Computed values

We ran DFT-PBEsol on half-Heusler TiNiGe (F-43m, #216) and found that its frequency of the lowest Γ-point optical mode (negative values denote imaginary frequencies) is 245.9 cm-1, its mean high-frequency relative permittivity is 21.68, its Tr(κ_L)/3 at 300 K is 24.25 W/m·K, its direction-averaged lattice contribution to the thermal conductivity at 300 K with every element isotopically pure is 27.18 W/m·K, its long-wavelength index of refraction (isotropic average) is 4.657 and its optical birefringence (extraordinary minus ordinary) is 0.000.
When MgGeO2 (R-3m, #166) is calculated with SevenNet-0 (machine-learned potential) (remark: without LO-TO splitting), the highest-frequency Γ mode without LO–TO splitting is 647 cm-1.
When lithium mercury nitride (LiHgN) (F-43m, #216) is calculated with DFT (LDA), the V/N is 12.9 Å3/atom.
We ran DFT-PBE on yttrium carbide (Y2C) (R-3m, #166) and found that its basal-plane ρλ is 14.35 10⁻¹⁶ Ω m² and its c-axis resistivity scaling figure of merit (ρ_0λ) is 33.20 10⁻¹⁶ Ω m².